DFT results

| Formula | Symmetry | System | Theory | Remark | Isotropic ⁷³Ge hyperfine constant [MHz] | ⁷³Ge anisotropic hf coupling A_aniso (A∥ = A_iso + 2A_aniso) [MHz] |
|---|---|---|---|---|---|---|
| alpha-Ge | - | substitutional Co, at the measured lattice, charge 0, spin 1/2, about C3v symmetry, nucleus: Ge with 4 Ge at 2.44 to 2.46 Å, 3.99 Å from the atom with the most spin, mean of 3 alike | DD-PBE0 on HSE06 geometries | may be spin-contaminated; the isotropic part lacks core polarization | -8.63 | -0.06 |
| rutile GeO2 | P42/mnm | Sc on Ge's site, charge 0, spin 1/2, about Cs symmetry, nucleus: Ge with 6 O at 1.81 to 1.95 Å, 1.95 Å from the atom with the most spin | HSE06 hybrid DFT | the isotropic part lacks core polarization | 7.01 | 0.23 |